First-principles data

Crystal; System; Method; Remark; Result
bare Cu(111); "C atom (bonded to O and Ru, and to Cu of the surface; one of 2 alike) of intact adsorbed RuCpEt(CO)2, coverage 1.14 per nm²"; RPBE ΔSCF on r²SCAN+rVV10 geometries; its lab check passed, but had no case like this; BE(C 1s) relative to the Fermi edge with single-line experimental calibration 285.83 eV
fluorinated β-Ga2O3(010) (terminal F 2.9 nm⁻², bridging F 8.7 nm⁻²); "C atom (in C3H9Si; bonded to 3 H and Si; one of 3 alike) of reacted SiMe3Cl (split into C3H9Si (on F) and Cl (on Ga)), coverage 0.73 per nm²"; r²SCAN ΔSCF on r²SCAN+rVV10 geometries; "its lab check passed, but had no case like this; the surface is metastable, as it has a lower form; other products may be lower"; C 1s binding energy (referenced to the vacuum level of the adsorbate-free surface, calibrated to one measured line) 290.03 eV
α-Al2O3(0001) after hydroxylation, with 5.1 OH/nm² in terminal and 5.1 OH/nm² in bridging positions; "C atom (bonded to 3 H and C; 2.4 Å above the adsorbate-free surface's top heavy atom) of intact adsorbed acetylacetone (enol), coverage 0.73 per nm²"; HSE06 ΔSCF on r²SCAN+rVV10 geometries; a bond of the surface opens; C 1s binding energy (referenced to the vacuum level of the adsorbate-free surface, calibrated to one measured line) 292.00 eV
clean Mo(110); "C atom (bonded to 3 H and O; one of 4 alike) of intact adsorbed Ti(OMe)4, coverage 0.89 per nm²"; RPBE ΔSCF on r²SCAN+rVV10 geometries; its lab check passed, but had no case like this; BE(C 1s) relative to the Fermi edge with single-line experimental calibration 286.20 eV
Si(100)-(2×1):F with F–Si–Si–F dimers; "C atom (in C2H8NSi; bonded to 3 H and N; one of 2 alike) of reacted SiH3(NMe2) (split into C2H8FNSi (with F from the slab, with no bond to the surface) and H (on Si)), coverage 0.85 per nm²"; PBEsol ΔSCF on r²SCAN+rVV10 geometries; "its lab check passed, but had no case like this; other products may be lower"; C 1s binding energy (referenced to the vacuum level of the adsorbate-free surface, calibrated to one measured line) 291.34 eV
fluorinated m-HfO2(-111) at a coverage of 18.3 F atoms nm⁻²; "C atom (bonded to H, 2 C and Zr; one of 5 alike) of intact adsorbed ZrCp(NMe2)3, coverage 0.76 per nm²"; r²SCAN ΔSCF on r²SCAN+rVV10 geometries; "its lab check passed, but had no case like this; the surface is metastable, as it has a lower form; partly dissociated, with a bond stretched by over 18%; a bond of the surface opens"; C 1s binding energy (referenced to the vacuum level of the adsorbate-free surface, calibrated to one measured line) 291.11 eV
clean Ru(0001); "C atom (bonded to 3 H and C; one of 12 alike) of intact adsorbed Hf(OtBu)4, coverage 0.63 per nm²"; r²SCAN ΔSCF on r²SCAN+rVV10 geometries; its lab check passed, but had no case like this; BE(C 1s) relative to the Fermi edge with single-line experimental calibration 284.41 eV
amorphous SiO2 with 2.1 OSiMe3 and 2.1 OH per nm²; "C atom (in C7H6O; bonded to 3 C) of reacted benzaldehyde (turned into C8H9O (with CH3 from the slab, on Si)), coverage 0.69 per nm²"; HSE06 ΔSCF on r²SCAN+rVV10 geometries; "its lab check passed, but had no case like this; one small patch, and a learned potential made the glass; the surface is metastable, as it has a lower form; other products may be lower"; C 1s binding energy (referenced to the vacuum level of the adsorbate-free surface, calibrated to one measured line) 289.44 eV
bare TiN(100); "C atom (in C5O5W; bonded to O and W; one of 5 alike) of the adsorbed product of the step W(CO)6 → W(CO)5* + CO*, coverage 0.86 per nm²"; r²SCAN ΔSCF on r²SCAN+rVV10 geometries; "its lab check passed, but had no case like this; the program warned about the relaxation's electronic state; the product may have lower forms"; BE(C 1s) relative to the Fermi edge with single-line experimental calibration 285.77 eV
hydroxylated monoclinic ZrO2(001) surface (7.5 bridging OH/nm²); "C atom (in C8H24N4Ta; bonded to 3 H and N; one of 8 alike) of the adsorbed product of the step O-H* + Ta(NMe2)5 → O-Ta(NMe2)4* + HNMe2, coverage 0.93 per nm²"; HSE06 ΔSCF on r²SCAN+rVV10 geometries; "its lab check passed, but had no case like this; the product may have lower forms"; C 1s binding energy (referenced to the vacuum level of the adsorbate-free surface, calibrated to one measured line) 290.35 eV
a-InGaZnO4 functionalized with OH at 6.9 groups/nm²; "C atom (in C2H6AlO; bonded to 3 H and C) of the adsorbed product of the step O-AlEt2* + H2O → O-AlEt(OH)* + C2H6 (earlier: AlEt3 monomer binds at O-H and loses Et as C2H6), coverage 0.86 per nm²"; HSE06 ΔSCF on r²SCAN+rVV10 geometries; "its lab check passed, but had no case like this; one small patch, and a learned potential made the glass; the surface is metastable, as it has a lower form; the product may have lower forms"; C 1s binding energy (referenced to the vacuum level of the adsorbate-free surface, calibrated to one measured line) 289.18 eV
bare β-Si3N4(0001); "C atom (in C5H5Mg; bonded to H and 2 C, and to Si of the surface; one of 2 alike) of reacted MgCp2 (split into C5H5Mg (on N and Si) and C5H5 (on Si)), coverage 0.67 per nm²"; r²SCAN ΔSCF on r²SCAN+rVV10 geometries; "its lab check passed, but had no case like this; the surface is metastable, as it has a lower form; other products may be lower"; C 1s binding energy (referenced to the vacuum level of the adsorbate-free surface, calibrated to one measured line) 290.12 eV